Simulation summary

| compound | case | functional | remark | formation energy at the electrode's Fermi level (against graphite) [eV] |
|---|---|---|---|---|
| interstitial C in a heterostructure of monoclinic HfO$_{2}$(010) between TiN(001) electrodes | interface 1, 2.1 Å from the electrode's surface plane, 9.4×10¹³ /cm² | LAK | one site in one model; the defect moves or rebonds away from this site; includes another atom's leaving its site; includes a wider rearrangement of the stack; not checked against measurements | -1.23 |